DFT results

MgCdZn2O4 in Amm2 by SevenNet-l3i5 (machine-learned potential) => lowest optical-branch frequency at the BZ center (negative for an imaginary mode) 46.00 cm-1